Calculated properties

formula & case & method & remark & result \\
\hline
gas-phase reaction HfCl3(OiPr) → HfHCl3 + Me2CO & - & ωB97M-V & not checked against measurements; the saddle lies below the separated products & enthalpy of activation at 298 K (one step) 183.9 kJ mol⁻¹; Δ‡G (one step, 298 K, 1 bar) 189 kJ mol⁻¹; Δ‡G (one step, 500 K, 1 bar) 192 kJ mol⁻¹; Δ‡G (one step, 700 K, 1 bar) 195 kJ mol⁻¹; entropy of activation at 298 K and 1 bar (one step) -18 J/(mol K) \\
an isolated pair of neutral Mg atoms & lowest electronic state found, spin-unrestricted & scalar-relativistic LDA & unlike r2SCAN's & net number of unpaired spins at a separation of 2 Å 0.00 \\
loss of one H atom from adsorbed HCOOH to the Mo(110) surface, leaving COOH* and H*, at a chlorine precoverage of 5.3 atoms per nm² & 1.12 nm² cell & harmonic transition-state theory on optB88-vdW//rev-vdW-DF2 & the same calculation in rev-vdW-DF2 missed its lab check on clean surfaces' barriers; the layer rearranges into a higher form than its reference, and a lower one may exist; the barrier may be too high, as the path starts above the reactants' lowest state & decadic logarithm of the forward rate coefficient in s⁻¹ at 200 °C 9.5; decadic logarithm of the forward rate coefficient in s⁻¹ at 300 °C 10.2; decadic logarithm of the forward rate coefficient in s⁻¹ at 400 °C 10.6 \\
an O vacancy holding one H in amorphous InGaZnO4 (cooled at 270 K/ps) & charge 0, with H bonded to Zn at 1.69 Å, In at 1.78 Å, and 2.60 Å from the nearest O & r²SCAN & a learned potential made the glass & Q$_B$(H) -0.42 e \\
gas-phase ion-pair formation e⁻ + WOF4(NHMe2) → WOF3(NHMe2)⁺ + F⁻ + e⁻ & - & B2GP-PLYP-D3(BJ)//ωB97X-D3(BJ) & not checked against measurements & thermochemical threshold at 0 K 8.72 eV \\
gaseous FeBr2(CO)4 & name: dibromotetracarbonyliron & binary-encounter-Bethe (BEB) theory on Hartree-Fock orbitals with an ωB97M-V threshold & not checked against measurements; Hartree-Fock's electronic state may differ from DFT's & electron-impact ionisation rate coefficient for Maxwellian electrons at kT = 2 eV 1.1e-15 m³/s; electron-impact ionisation rate coefficient for Maxwellian electrons at kT = 3 eV 6.9e-15 m³/s; electron-impact ionisation rate coefficient for Maxwellian electrons at kT = 5 eV 3.6e-14 m³/s; electron-impact ionisation rate coefficient for Maxwellian electrons at kT = 10 eV 1.6e-13 m³/s \\
aqueous cleavage of the In-O bond of In(OH)2(H2O)-OIn(OH)2(H2O) (a cluster model of In2O3) by oxalic acid & 3 further explicit waters, etchant at 1 mol/L, a path on which the metal first binds the new group & ωB97M-V/SMD//B3LYP-D4 & this method missed its lab check; rough, as its top isn't a saddle; the metal has fewer neighbors than in many solids, so may react far more easily than its film; the metal may hold too few waters; ωB97M-V's barriers on metals are below measured ones; forms with a further bridge, which can be much lower, were left out & Δ‡G at 25 °C (greatest increase from the reactants or any preceding local minimum) 54.7 kJ mol⁻¹; log10 of the Eyring rate constant per bond (s⁻¹) at 25 °C and 1 M etchant 3.2 \\
a-SiO$_2$ (4.1 OH/nm²) & reaction O-H* + HfI4 → O-HfI3* + HI at a full inhibitor layer of bis(dimethylamino)dimethylsilane (bound by SiMe2(NMe2)2 + H* → SiC4H12N* + C2H7N; 2.1 per nm²), less one molecule per cell,, 1.45 nm² cell & r²SCAN+rVV10 & not checked against measurements; one patch of a glass that a learned potential made; the reference layer relaxed to a lower form; the slab has a lower form & ΔE$_{rxn}$ (separated reactants → adsorbed products) -0.41 eV \\